DFT results

Crystal	Functional	Remark	Shortest distance to an Ge atom at the most stable adsorption site [Å]	Adatom z coordinate at its ground-state site, with the clean surface's topmost atom at z = 0 [Å]	Atoms-in-molecules (AIM) charge at the lowest-energy site [e]	Magnitude of the adatom's Hirshfeld magnetic moment (spin only) at the lowest-energy site [Bohr magnetons]
single adatom of Co on Mo(110) with one quarter of its top-layer sites taken by Ge	r2SCAN+rVV10	the added element's arrangement is assumed	2.35	1.37	-0.19	1.88